With r2SCAN meta-GGA, we obtain for Zr48Be [P-31m] (no spin) a mean atomic volume of 23.3 Å^3/atom.
With r2SCAN+rVV10, for its lowest face, we obtain for Pt4Cu3 [R-3m] a surface energy of 1.46 J m-2 and an electron work function of 5.77 eV.
With r2SCAN meta-GGA, we obtain for TiIr [P4/mmm] a bulk modulus K of 245 GPa.
With r2SCAN meta-GGA, we obtain for TiVTc₂(331) [Fm-3m] a surface energy σ of 3.13 J m-2.